According to rigid-ion Morse (force field), Ba2GeO4 (Ama2) has a bulk modulus of 52 GPa.